We ran PET-OMat-S (machine-learned potential) on the (110) face of Sc2PdCu2 (space group I4/mmm) (11.6 Å thick) and found that its E_surf is 1.17 J/m2.
When La3Co (space group Pnma) is calculated with DFT-PBEsol, the theoretical band gap is 0.00 eV. In experiments on it, the band gap is 0 eV (D0_11, a metal, no gap).
We ran HSEsol on the (100) face of SrCa2Ga2 (space group I4/mmm) (12.1 Å thick) and found that its theoretical band gap is 0.00 eV.
When neutral Sb_As in Al6PAsSb4 (space group P1) (supercell of 48 atoms) is calculated with DFT-PBEsol, the theoretical largest gap near EF is 0.799 eV and the theoretical gap between the highest occupied and lowest unoccupied levels is 0.799 eV.